Calculated properties

Ca4SSe3 (P4/mmm) by HSE06 -> computed electronic band gap 3.1 eV
SnPt2S2Te4 (C2/m) by r²SCAN+D3(BJ) -> volume 25 A^3/atom
Ag2CuAl3 (Pm) by BEEF-vdW -> volume 16 A^3/atom
W4Mo (C2/m) by SOGGA -> mean density of states in a window of roughly ±0.2 eV centred on EF 0.472 states/eV per atom
CaAg5 (F-43m) by HSE06 -> mean density of states in a window of roughly ±0.2 eV centred on EF 0.360 states/eV per atom
CH3Cl (Cmc2_1), 1.5 GPa by HSE06+D3 -> volume 11 A^3/atom
TaMo5 (P2/m) by EAM (force field) -> lowest zone-center optical phonon frequency (negative if imaginary) 143.0 cm^-1
Sr2PtAl (R3m) by rev-vdW-DF2 -> mean density of states in a window of roughly ±0.2 eV centred on EF 0.809 states/eV per atom, mean Fermi velocity ⟨vF⟩ 4.150 10⁵ m/s